Calculated properties

Pt2Al (space group Pmma, #51), ε_biax = +3% in the (001) plane / GGA-PBEsol / electronic DOS in a window of about ±0.4 eV centered on the Fermi energy: 0.279 states/eV per atom / energy relative to the unstrained structure: 30.20 meV/atom / average in-plane normal stress (+ tensile, − compressive): 10.55 GPa
VNi6Si (space group P4/mmm), -1.6% uniaxial strain along [100] / r²SCAN / lattice parameter c: 7.002 Å / theoretical density: 8.432 g/cm3 / nearest-neighbor distance averaged over all atoms: 2.452 Å / smallest first-neighbour distance of silicon: 2.446 Å / first-shell Si bond distance (max.): 2.478 Å / mean transverse normal strain: 0.613 %
Nb3GaN (space group Cmcm, #63) / HSE06 / theoretical band gap Eg: 0.0 eV
Hf3ZrS7Se (space group P3m1) / rev-vdW-DF2 / formation energy per atom: -1.7 eV per atom
TiRuPtAl (space group I-4m2, #119) / LDA / electronic DOS in a window of about ±0.2 eV centered on the Fermi energy: 0.290 states/eV per atom / average band velocity magnitude at EF: 5.881 10⁵ m/s
ordered Cs0.5K2.5Sb (space group P3m1, #156) / revPBE0 / theoretical direct gap Eg,dir: 1.571 eV
O2ClF (space group Cc) / DD-RSH-CAM / theoretical band gap Eg: 9.5 eV
C16H16N2Se4 (space group P-1) / r²SCAN / average ε∞: 3.761 / n_avg (long-wavelength limit, mean over directions): 1.939